Simulation summary

Compound	Symmetry	Case	Functional	Remark	Result	observed
orthorhombic Ca₂CdS₃	Immm, #71	-	DFT-r2SCAN	-	density 3.395 g/cm3; ⟨dNN⟩ 2.589 Å; lattice constant a 3.791 Å; lattice parameter b 4.826 Å; c 15.44 Å; ⟨d⟩ from the S site to its 2 NNs 2.589 Å	-
orthorhombic BaIn₂Se₂Te₂	Cccm, #66	-	PET-MAD-S 1.6 (machine-learned potential)	-	atomic volume 35.7 Å³ per atom	-
trigonal VTiSn₂C₄	P3m1, #156	-	DFT-PBEsol	-	calculated band gap 0.00 eV	-
monoclinic Bi₂AsSe₂	C2/m, #12	-	DFT-PBEsol	-	Debye temperature from elastic constants 176.1 K	-
orthorhombic Ca₂CuS₃	Immm, #71	-	DFT-r2SCAN	without LO-TO splitting	top zone-centre optical mode 377 cm^-1	-
Ta2Sn2S7Se	P3m1	-	rVV10	without LO-TO splitting	top zone-centre optical mode 355 cm^-1	-
monoclinic GeSiN₂O	Cm, #8	ε_biax = +0.5% in the (001) plane	PBEsol on HSE06 bands with spin–orbit coupling	-	directionally averaged electron mobility at room temperature 202.2 cm²/Vs; directionally averaged electron mobility in the plane of the applied strain at room temperature 191.9 cm²/Vs; out-of-plane component of the electron mobility μn under in-plane strain (300 K) 222.8 cm²/Vs	-
cubic HgPb₃Se₄	P4̄3m, #215	-	GAM	-	ΔHf -0.26 eV per atom	-
orthorhombic LaNi₃Cu₂	Cmmm, #65	-	SG4	-	calculated band gap 0.00 eV	LaNi3Cu2 (Haucke compound, P6/mmm): band gap = 0 eV (a metal, no gap)
trigonal TiHf₂O₆	P3̄1m, #162	-	DFT-r2SCAN	-	hole effective mass mh* harmonically averaged over directions 0.820 mₑ	-
orthorhombic AgHg₂BSe₂S₂	Pmn2₁, #31	-	DFT-r2SCAN	-	electron effective mass 0.09 mₑ	-
rhombohedral Ba₂AuN	R3m, #160	-	TPSSh	-	calculated direct gap Eg,dir 1.321 eV	-